Simulation summary

NiFe5(010) slab (C2/m, No. 12), 3.6 Å slab by PBEsol (remark: not the ground state) -> net magnetization 2.4 μB/atom
Zn5Hf4Ca (P4/mmm, No. 123) by r²SCAN+SOC -> N(E) within ~0.2 eV of E_F 0.334 states/eV per atom
AgPdMgSr(11-20) slab (R3m, No. 160), 11.5 Å slab by PBEsol -> N(E) within ~0.2 eV of E_F 0.449 states/eV per atom
In6P4AsSb (C2, No. 5), neutral V_P defect (site 4 of 4), 36 atoms per supercell by r²SCAN (remark: doubtful: the moment doesn't fit the electron count, so bands are partly filled on this k-mesh) -> calculated HOMO-LUMO gap 0.000 eV